Computed values

RPBE//rev-vdW-DF2 gives Si* on Ru(0001) (remark: the same calculation in rev-vdW-DF2 missed its lab check) a formation energy w.r.t. SiH₄(g) + H₂(g) of -0.85 eV. rev-vdW-DF2 gives atomic H adsorbed on Mo(110) precovered with 2.3 C6H6 per nm² (1.75 nm² cell) (remark: this method missed its lab check on clean surfaces) a formation energy E_f with respect to gaseous H₂ of -0.68 eV. RPBE//rev-vdW-DF2 gives CHCHCHCHC(CH)O adsorbed on the Ir(211) surface (remark: the same calculation in rev-vdW-DF2 missed its lab check) an energy of formation from CH₄(g), H₂O(g) and H₂(g) of 7.36 eV. hybrid DFT (HSE06) gives F_i in a melt-quenched a-InGaZnO₄ model, dT/dt = -3 K/ps during the quench (site of a twofold-coordinated fluoride anion at charge -1, F–Ga and F–In distances of 1.94 and 2.17 Å respectively, Fermi energy at the conduction band edge, with respect to ½F₂) (remark: a learned potential made the glass; not checked against measurements; one site in one model; includes a lasting rearrangement of the glass) an E_form, charge state -1 of -3.08 eV. RPBE//rev-vdW-DF2 predicts that Rh(PF3)2 adsorbed on Rh(211) (remark: the same calculation in rev-vdW-DF2 missed its lab check; some starts fell apart, so it may be short-lived) has a formation energy relative to Rh(s), HF(g), PH₃(g) and H₂(g) of -3.97 eV.